First-principles data

hydroxylated (101) face of α-cristobalite SiO₂ with 4.9 OH nm⁻² present as single silanols, gain peak (mostly the O-H stretch of OH bonded to Si) in the infrared difference spectrum (after less before, reacting groups only, field normal to the surface, 20 cm-1 line width) of the step O-H* + SiH2I2 → O-SiH2I* + HI, 1.6 nm² cell | r2SCAN+rVV10 (remark: such values missed their lab check in r2SCAN+rVV10; the product may have lower forms) | harmonic wavenumber 3839 cm-1
β-phase Si₃N₄ (0001) surface with areal densities of 6.0 NH₂/nm² and 6.0 NH/nm², band of the antisymmetric N-H stretch of weakly hydrogen-bonded NH2 bonded to Si (one mode per cell) at the reacting site after the step N-HfCl3* + N2H4 → N-HfCl2(NHNH2)* + HCl (earlier: HfCl4 binds at N-H and loses Cl as HCl), 1.5 nm² cell | r2SCAN+rVV10 (remark: such values missed their lab check in r2SCAN+rVV10; the product may have lower forms) | harmonic wavenumber 3604 cm-1 | harmonic wavenumber with D in place of H 2655 cm-1
wurtzite GaN [#186], B_Ga-Nᵢ complex, charge +1, Cs symmetry, local vibrational mode: the highest of 8, mainly a stretch of N-N | PBEsol at r2SCAN's lattice | harmonic wavenumber 1460 cm-1